Calculated properties

At the optB88-vdW level, a (110)-oriented Ti2ZnSi surface [Pmmm] (9.0 Å film) shows a work function of 4.70 eV.

According to PBE, a (110)-oriented chalcopyrite silver gallium sulfide surface (4.1 Å film) has a computed E_g (direct) of 2.637 eV. Experimentally, bulk AgGaS2 (I-42d) has a band gap of 2.7 eV (300 K, thermal gap).

At the PBE level, a (001)-oriented fcc platinum surface (11.9 Å film) shows a surface energy of 1.88 J m-2. In experiments on Pt (Fm-3m), the mean surface energy is 2.28 J/m² (solid at melting point).

According to rigid-ion Morse (force field), Mg2ZnSiO5 [Cmme] has a volume of 10.6 Å³ per atom.

According to optB86b-vdW, SnGeSSe [Pm] has a reciprocal of the direction-averaged inverse hole effective mass of 0.669 m_0.

At the PBE level, a neutral vacant germanium site in TlGeI3 [Cmcm] (30-atom cell) shows a computed maximum bandgap in the neighbourhood of the Fermi energy of 0.855 eV and a computed HOMO-LUMO energy gap ΔE_HL of 0.750 eV.

According to r2SCAN, a (110)-oriented NbW4 surface [I4/mmm] (6.7 Å film) has a DOS near E_F (about ±0.2 eV) of 0.917 states/eV per atom.

At the PBEsol level, HfTiN [Pmn21] shows a volume of 13.6 Å³ per atom.

According to PBEsol, Si3As3N [P63/m] has a bulk modulus of 72 GPa.

At the PBE level, Ni3Fe [I4/mmm] shows a DOS near E_F (about ±0.2 eV) of 1.016 states/eV per atom, an average Fermi velocity of 2.352 10⁵ m/s, a spin polarization near E_F of -68.64 % and a maximum site-projected spin moment of 2.828 μB. When Ni3Fe (phase not stated) is measured, the ordered moment is 2.97 μB (for Fe, ordered alloy, order about 0.9 assumed, neutron diffraction).

According to LDA, a (100)-oriented CaPd2As2 surface [I4/mmm] (4.3 Å film) has a work function of 4.18 eV.

According to r2SCAN, chalcopyrite zinc germanium phosphide has a cell parameter a of 5.444 Å and a lattice constant c of 10.72 Å. In experiments on it, a = 5.465, c = 10.708 Å (chalcopyrite, single crystal).